Calculated properties

Compound  Case  Method  H-I bond distance (bond that forms during the reaction) [angstrom]  Hydrogen-iodine bond order from Mayer analysis for the bond that the reaction forms
reactant-side complex in the gas-phase protolytic ligand exchange MoI4 + CH3CH(CH3)OH → Mo(CH3CH(CH3)O)I3 + HI  triplet spin state  ωB97X-D3(BJ)  2.81  0.03